Computed values

BaCuSn (space group P6₃/mmc, No. 194), neutral tin vacancy, 24-atom cell, from the pure elements
functional: r²SCAN+SOC
remark: doubtful: it includes the strain energy of another functional's geometry
defect formation energy: 1.92 eV

Ca₂AsH (space group Cmcm, No. 63), neutral arsenic vacancy, 32-atom cell, from the pure elements
functional: optB88-vdW
remark: doubtful: it includes the strain energy of another functional's geometry
defect formation energy: 4.63 eV

TiCuAl2 (space group P1), neutral Cu vacancy, 36-atom cell, from the pure elements
functional: HSE06 hybrid DFT
remark: doubtful: it includes the strain energy of another functional's geometry
defect formation energy: 1.34 eV

Ca₄Mg₃H₁₄ (space group P31m, No. 157), neutral magnesium vacancy, 63-atom cell, from the pure elements
functional: DFT-LDA
remark: doubtful: it includes the strain energy of another functional's geometry
defect formation energy: 1.80 eV

Mn2AuC (space group P63/mmc), neutral C vacancy, 32-atom cell, from the pure elements
functional: PET-OMat-S (machine-learned potential)
defect formation energy: 1.37 eV

Ta2Nb4As3P3 (space group C2), neutral P-on-Nb antisite (site 3 of 3), 36-atom cell, from the pure elements
functional: r2SCAN meta-GGA
defect formation energy: 4.15 eV

Sn₄BiTe₅ (space group R3̄m, No. 166), neutral tellurium vacancy (site 1 of 3), 30-atom cell, from the pure elements
functional: mBEEF
remark: doubtful: it includes the strain energy of another functional's geometry
defect formation energy: 1.17 eV

CrRh₈ (space group I4/mmm, No. 139), neutral rhodium vacancy (next to 2 Cr and 10 Rh), 27-atom cell, Rh-rich
functional: PET-OMat-S (machine-learned potential)
remark: doubtful: the cells may differ in a second way, such as a distortion that only some of them made, so their differences needn't come from the stated change
defect formation energy: 2.11 eV

TiV₃ (space group Fm3̄m, No. 225), neutral titanium vacancy, 32-atom cell, V-rich
functional: HSE06 hybrid DFT
remark: doubtful: it includes the strain energy of another functional's geometry
defect formation energy: 1.59 eV

manganese carbonate (MnCO₃) (space group P2/c, No. 13), neutral manganese vacancy, 40-atom cell, from the pure elements
functional: r²SCAN+rVV10
remark: not the ground state
defect formation energy: 4.28 eV

La₂PdAs₂ (space group P6₃/mmc, No. 194), neutral lanthanum antisite on the palladium site, 30-atom cell, from the pure elements
functional: GGA-PBEsol
defect formation energy: 2.28 eV

Sr2YRh4Sb3 (space group P-4m2), neutral Rh vacancy (site 3 of 3), 30-atom cell, from the pure elements
functional: optB88-vdW
remark: doubtful: it includes the strain energy of another functional's geometry
defect formation energy: 0.55 eV

Ba₂CaBiO₆ (space group R3̄, No. 148), neutral oxygen vacancy, 30-atom cell, from the pure elements
functional: HSE06 hybrid DFT
remark: doubtful: it includes the strain energy of another functional's geometry
defect formation energy: -2.41 eV

HfTa4Nb2C7 (space group P-1), neutral H interstitial, 28-atom cell, from the pure elements
functional: PET-OMAD-S (machine-learned potential)
defect formation energy: 1.41 eV

ScGaN₂ (space group R3̄m, No. 166), neutral scandium vacancy, 28-atom cell, from the pure elements
functional: MACE-MPA-0 (machine-learned potential)
defect formation energy: 5.02 eV

Ba₂CuSn₃ (space group Fmmm, No. 69), neutral barium vacancy (next to 4 Cu and 8 Sn), 24-atom cell, from the pure elements
functional: SOGGA
remark: doubtful: it includes the strain energy of another functional's geometry
defect formation energy: 3.52 eV

Y₈Ge₃PS₄ (space group R3̄m, No. 166), neutral phosphorus self-interstitial, 32-atom cell, from the pure elements
functional: GGA-PBEsol
defect formation energy: 0.76 eV

ScIn₂Al₂N₅ (space group Cm, No. 8), neutral scandium antisite on the aluminum site (site 2 of 2), 30-atom cell, from the pure elements
functional: GGA-PBEsol
defect formation energy: -1.70 eV

LaCr₆S₈ (space group R3̄, No. 148), neutral boron at an interstitial site, 30-atom cell, from the pure elements
functional: GGA-PBEsol
defect formation energy: 2.31 eV

Y₆RuO₁₂ (space group R3̄, No. 148), neutral oxygen vacancy (next to 1 Ru), 38-atom cell, from the pure elements
functional: r2SCAN meta-GGA
defect formation energy: 1.03 eV

HfTa₃C₄ (space group I4/mmm, No. 139), neutral hafnium vacancy, 32-atom cell, from the pure elements
functional: r2SCAN meta-GGA
defect formation energy: 5.27 eV

La₂Ni₄InGa₃ (space group P4̄m2, No. 115), neutral lanthanum self-interstitial, 30-atom cell, from the pure elements
functional: optPBE-vdW
remark: doubtful: it includes the strain energy of another functional's geometry
defect formation energy: 3.25 eV

WMo₃C₄ (space group Pmn2₁, No. 31), neutral molybdenum antisite on the tungsten site, 32-atom cell, from the pure elements
functional: HSE06 hybrid DFT
remark: doubtful: it includes the strain energy of another functional's geometry
defect formation energy: 0.07 eV

Ca₂Mg₃Zn (space group P6₃/mmc, No. 194), neutral nitrogen at an interstitial site, 36-atom cell, from the pure elements
functional: r2SCAN meta-GGA
defect formation energy: -1.12 eV